- FeMnZr (Imma, No. 74), (011) surface: r2SCAN γ_surf 2.1 J m⁻²
- SnPdBa2 (Pmmn, No. 59), (001) surface: r2SCAN vacuum work function 1.9 eV
- Ti2Zn2N (P-3m1): r2SCAN cell volume per atom 13 Å³ per atom
- Li2HfZrCo2Si2 (P-4m2), (113) surface, no spin: r2SCAN γ_surf 1.9 J m⁻²